{"formula": "La2AsTe", "sg": "P4/mmm", "case": "(110) surface, 15.6 Å thick", "xc": "AM05", "remark": "doubtful", "density of states within about 0.2 eV of the Fermi energy [states/eV per atom]": 0.436}
{"formula": "titanium monosilicide", "sg": "Cmmm", "case": "(010) surface, 12.4 Å thick", "xc": "r²SCAN", "density of states within about 0.2 eV of the Fermi energy [states/eV per atom]": 0.634}
{"formula": "Ag2CuSnTe4", "sg": "I-42m", "case": "(100) surface, 12.2 Å thick", "xc": "BEEF-vdW", "density of states within about 0.2 eV of the Fermi energy [states/eV per atom]": 0.432}
{"formula": "LuAlSi", "sg": "Cmcm", "case": "(110) surface, 14.7 Å film", "xc": "N12", "density of states within about 0.2 eV of the Fermi energy [states/eV per atom]": 0.410}
{"formula": "BaFe2Se4", "sg": "I4/m", "case": "(100) surface, 11.5 Å thick", "xc": "MVS", "density of states within about 0.2 eV of the Fermi energy [states/eV per atom]": 0.639, "spin polarization near the Fermi level [%]": 39.57, "maximum local spin moment [Bohr magnetons]": 3.438}
{"formula": "Ru2Rh", "sg": "P-3m1", "case": "(10-10) surface, 9.3 Å thick", "xc": "HSE", "density of states within about 0.2 eV of the Fermi energy [states/eV per atom]": 0.913}
{"formula": "TaIrSi", "sg": "Pnma", "case": "(110) surface, 8.1 Å film", "xc": "HSE", "density of states within about 0.2 eV of the Fermi energy [states/eV per atom]": 0.381}
{"formula": "Cu3InSe4", "sg": "I-42m", "case": "(100) surface, 14.0 Å thick", "xc": "r²SCAN+D4", "density of states within about 0.2 eV of the Fermi energy [states/eV per atom]": 0.626}